Computed values

Formula & Case & Method & Remark & Ti 2p3/2 binding energy shift relative to the substrate peak [eV] \\
\hline
bare TiN(100) & surface Ti atom (bonded to 5 N, and to I of the adsorbate; 0.1 Å below the adsorbate-free surface's top heavy atom; one of 2 alike) beside the adsorbed product of the step SiH2I2 → SiH2I* + I*, coverage 0.86 per nm² & RPBE ΔSCF on r2SCAN+rVV10 geometries & its lab check passed, but had no case like this; the program warned about the relaxation's electronic state; the product may have lower forms & 0.17 \\